Compound; Space group; Theory; Directional harmonic mean hole mass ⟨1/mh*⟩⁻¹ [m0]
LiAlSe₂; I4̄2d, #122; DFT (PBEsol); 0.536
C₂H₂N₂O; Pnma, #62; rVV10; 3.823